DFT (PBEsol) run on ScCoPt2 in P4/mmm finished: speed of sound (longitudinal, polycrystalline) = 4.894 km s⁻¹, shear sound speed (polycrystalline) = 2.675 km s⁻¹, Debye temperature from elastic constants = 364.0 K
DFT (PBEsol) run on monoclinic GaV4Ta4Ge3 in P2/m finished: speed of sound (longitudinal, polycrystalline) = 5.415 km s⁻¹, shear sound speed (polycrystalline) = 2.933 km s⁻¹, Debye temperature from elastic constants = 397.3 K
MACE-MPA-0 (machine-learned potential) run on monoclinic Al3Ga2BSb5As in Cm finished: speed of sound (longitudinal, polycrystalline) = 4.309 km s⁻¹, shear sound speed (polycrystalline) = 2.287 km s⁻¹, Debye temperature from elastic constants = 254.6 K
DFT (PBEsol) run on orthorhombic AgTlK2H4 in Imm2 finished: speed of sound (longitudinal, polycrystalline) = 3.051 km s⁻¹, shear sound speed (polycrystalline) = 1.850 km s⁻¹, Debye temperature from elastic constants = 233.5 K
SevenNet-l3i5 (machine-learned potential) run on cubic InPtMg in F-43m finished: speed of sound (longitudinal, polycrystalline) = 3.375 km s⁻¹, shear sound speed (polycrystalline) = 1.247 km s⁻¹, Debye temperature from elastic constants = 151.2 K
DFT (PBEsol) run on cubic UN2 in Fm-3m finished: speed of sound (longitudinal, polycrystalline) = 5.830 km s⁻¹, shear sound speed (polycrystalline) = 2.974 km s⁻¹, Debye temperature from elastic constants = 434.7 K
DFT (PBEsol) run on rhombohedral In3MgCa3Sr in R3m finished: speed of sound (longitudinal, polycrystalline) = 3.861 km s⁻¹, shear sound speed (polycrystalline) = 2.243 km s⁻¹, Debye temperature from elastic constants = 241.4 K
DFT (PBEsol) run on orthorhombic Sn2Rh6Ti3Ge in Immm finished: speed of sound (longitudinal, polycrystalline) = 5.582 km s⁻¹, shear sound speed (polycrystalline) = 2.774 km s⁻¹, Debye temperature from elastic constants = 377.4 K